tetragonal intermetallic Zr4PtGa (I422) by HSE12s → density of states within about 0.2 eV of the Fermi level 0.839 states/eV per atom
tetragonal intermetallic Zr2MoPd (P4/mmm), on the lattice of Ti2MoPd by AM05 → density of states within about 0.2 eV of the Fermi level 0.542 states/eV per atom, mean Fermi velocity 3.632 10⁵ m/s
rhombohedral hafnium tin sulfide (HfSnS2) (R-3m) by r2SCAN+SOC → density of states within about 0.2 eV of the Fermi level 0.450 states/eV per atom, mean Fermi velocity 6.791 10⁵ m/s
orthorhombic intermetallic MgRuGa (Pmmm) by optB88-vdW → density of states within about 0.2 eV of the Fermi level 0.550 states/eV per atom, mean Fermi velocity 4.771 10⁵ m/s, shear modulus (Hill average) 49.94 GPa, Young's modulus (Hill average) 128.7 GPa, Poisson's ratio (Hill average) 0.288, longitudinal speed of sound in a polycrystal 5.337 km/s
tetragonal intermetallic Zr3Cu2 (I4/mmm), at 4 GPa by PBEsol → density of states within about 0.2 eV of the Fermi level 0.724 states/eV per atom
hexagonal Sc3In by PBEsol → density of states within about 0.2 eV of the Fermi level 1.920 states/eV per atom
cubic barium tungsten fluoride (BaWF6) (Fm-3m), +1% uniaxial strain along [001] by optB88-vdW (remark: doubtful: the average over energy may be far from the value at the Fermi level itself, and can even change the other way) → density of states within about 0.2 eV of the Fermi level 1.947 states/eV per atom
tetragonal yttrium rhenium gallium carbide (YRe2Ga2C) (P4/mmm), on the lattice of YMn2Ga2C by r2SCAN+rVV10 → density of states within about 0.2 eV of the Fermi level 0.416 states/eV per atom
trigonal lanthanum zirconium cobalt silicide (LaZrCo2Si2) (P-3m1), -3% biaxial strain in the (0001) plane by AM05 → density of states within about 0.2 eV of the Fermi level 0.926 states/eV per atom
tetragonal zirconium arsenide (Zr2As) (I4/mmm), +2% uniaxial strain along [001] by PBEsol+SOC → density of states within about 0.2 eV of the Fermi level 0.616 states/eV per atom
SnP (R3m) by rev-vdW-DF2 → density of states within about 0.2 eV of the Fermi level 0.088 states/eV per atom
monoclinic intermetallic Au4PdIn (C2/m) by PBEsol → density of states within about 0.2 eV of the Fermi level 0.324 states/eV per atom, Drude plasma energy (mean over directions) 6.995 eV, resistivity times mean free path, ρλ (mean over directions) 10.09 10⁻¹⁶ Ω m²
Ti3AlC (Pm-3m), +1.2% biaxial strain in the (001) plane by WC → density of states within about 0.2 eV of the Fermi level 0.628 states/eV per atom, mean in-plane stress, positive in tension 4.190 GPa
orthorhombic tin telluride (Pnma), -3% biaxial strain in the (100) plane by r2SCAN+rVV10 → density of states within about 0.2 eV of the Fermi level 0.061 states/eV per atom, energy relative to the unstrained cell 13.96 meV/atom, mean in-plane stress, positive in tension -2.357 GPa
tetragonal Al1 In1 La2 O2 Sr4 (I4/mmm), on the lattice of Ca4La2AlInO2 by PBEsol → density of states within about 0.2 eV of the Fermi level 0.443 states/eV per atom
tetragonal silver cadmium vanadium telluride (Ag2CdVTe4) (I-42m) by PBEsol+SOC → density of states within about 0.2 eV of the Fermi level 0.423 states/eV per atom, largest spin moment on one atom 1.300 μB, largest orbital moment on one atom, in size 0.025 μB
trigonal intermetallic WRhAl (P3112) by r2SCAN+D3(BJ)+SOC → density of states within about 0.2 eV of the Fermi level 0.516 states/eV per atom
orthorhombic Eu4 S1 Se2 Te1 (Cmmm) by r²SCAN → density of states within about 0.2 eV of the Fermi level 1.364 states/eV per atom, spin polarisation near the Fermi level 99.43 %, largest spin moment on one atom 6.882 μB
orthorhombic intermetallic Sr2AgZn (Amm2) by LDA (VWN) → density of states within about 0.2 eV of the Fermi level 0.652 states/eV per atom, mean Fermi velocity 4.421 10⁵ m/s
tetragonal hafnium niobium arsenide (Hf2NbAs) (P4/mmm) by rSCAN → density of states within about 0.2 eV of the Fermi level 0.518 states/eV per atom, mean Fermi velocity 4.429 10⁵ m/s
Cu2Ni (Cmcm) by r²SCAN → density of states within about 0.2 eV of the Fermi level 0.444 states/eV per atom, Drude plasma energy (mean over directions) 5.125 eV, resistivity times mean free path, ρλ (mean over directions) 10.64 10⁻¹⁶ Ω m²
tetragonal intermetallic Nb2Pt (I4/mcm), +1.6% biaxial strain in the (001) plane, other dimensions held by LDA → density of states within about 0.2 eV of the Fermi level 0.991 states/eV per atom
ZrV3In2C2 (P3m1) by r²SCAN → density of states within about 0.2 eV of the Fermi level 0.661 states/eV per atom
orthorhombic C2 Ge3 Pb1 Si4 (Imm2) by HISS → density of states within about 0.2 eV of the Fermi level 0.100 states/eV per atom
monoclinic barium calcium tantalum sulfide (Ba2CaTaS6) (C2/m) by r2SCAN+D3(BJ)-ATM → density of states within about 0.2 eV of the Fermi level 0.791 states/eV per atom
trigonal intermetallic Pd3AgCu2 (P-3m1) by vdW-DF-cx → density of states within about 0.2 eV of the Fermi level 0.473 states/eV per atom
tetragonal cobalt hafnium silicide (Co2HfSi2) (I4/mmm) by OFR2 → density of states within about 0.2 eV of the Fermi level 0.461 states/eV per atom
Zr2Pd (I4/mmm), on the lattice of Ti2Pd by HSE06 → density of states within about 0.2 eV of the Fermi level 0.362 states/eV per atom, mean Fermi velocity 7.386 10⁵ m/s
hexagonal copper gallium germanide (Cu6GaGe) (P-6m2) by LDA (VWN) → density of states within about 0.2 eV of the Fermi level 0.316 states/eV per atom
tetragonal intermetallic Ti4AuZn (P4/mmm), on the lattice of Ti4NiZn by LAK → density of states within about 0.2 eV of the Fermi level 0.533 states/eV per atom
tetragonal intermetallic Ir3Li (P4/mmm) by v2-sregTM (remark: doubtful) → density of states within about 0.2 eV of the Fermi level 0.678 states/eV per atom
tetragonal yttrium cobalt nickel boride (YCo2NiB) (P4/mmm) by r2SCAN+SOC → density of states within about 0.2 eV of the Fermi level 0.158 states/eV per atom